Simulation summary

## CdCaAsH [No. 186], +1.5% strain along [11-20], no Poisson relaxation
HSE06 hybrid DFT results
calculated energy gap: 1.76 eV

## Mo3Nb2Si [No. 65]
WC results
remark: doubtful: it includes the strain energy of another functional's geometry
ΔE_mix vs. Cmmm Nb5Si and Cmmm Mo5Si: -43.68 meV/atom

## Pt2RbCsFr2H4 [No. 38]
r2SCAN+SOC results
heat of formation: -0.33 eV atom⁻¹

## Cu2CaSiS4 [No. 121], +0.8% uniaxial deformation along [100]
HSE06 hybrid DFT results
calculated energy gap: 3.10 eV

## Ga3B4P7 [No. 119], (100) biaxial strain, ε = -3%
HISS results
calculated energy gap: 0.78 eV

## InB3N4 [No. 215], pressurized to 6 GPa
PET-OMat-S (machine-learned potential) results
cell volume per atom: 8.0 Å³/atom

## SrYCuS3 [Cmcm]
PET-OMat-S (machine-learned potential) results
cell volume per atom: 21.9 Å³/atom

## Ni2Bi [Fd-3m]
r2SCAN meta-GGA results
lowest zone-centre optic mode frequency (negative when imaginary): 29.99 1/cm

## GaScSr [No. 129]
GAM results
remark: doubtful: it relaxed to a cell whose proportions differ from the given one's by over 8%
cell volume per atom: 29.7 Å³/atom

## ZnNiLa2 [No. 38]
HSE06 hybrid DFT results
calculated energy gap: 0.00 eV

## HfSiO4 [No. 141], (001) biaxial strain, ε = +1%
DSH results
calculated energy gap: 8.64 eV
measured: unstrained HfSiO4 (amorphous): band gap = 6.0 eV

## Ir3PtSc4 [No. 139]
r2SCAN+rVV10 results
remark: doubtful: it includes the strain energy of another functional's geometry
heat of formation: -1.18 eV atom⁻¹

## AlZnSiN3 [No. 4]
PET-MAD-S 1.6 (machine-learned potential) results
shear modulus (VRH average): 121.8 GPa
modulus of elasticity (Hill average): 302.7 GPa
νH: 0.243
aggregate compressional wave velocity VP: 9.084 km/s
polycrystalline transverse sound velocity: 5.295 km/s
elastic Debye temperature θD: 802.4 K

## CuCaTeF [No. 129], (001) biaxial strain, ε = -1.5%
GGA-PBEsol results
lowest zone-centre optic mode frequency (negative when imaginary): 53.25 1/cm

## SnPtRhSc [No. 119]
PET-MAD-S 1.6 (machine-learned potential) results
C44: 65.83 GPa
νH: 0.358
aggregate compressional wave velocity VP: 4.262 km/s
polycrystalline transverse sound velocity: 2.007 km/s
elastic Debye temperature θD: 261.8 K

## SnSi2 [No. 119], (001) biaxial strain, ε = -1%
GFN1-xTB (tight binding) results
cell volume per atom: 24.9 Å³/atom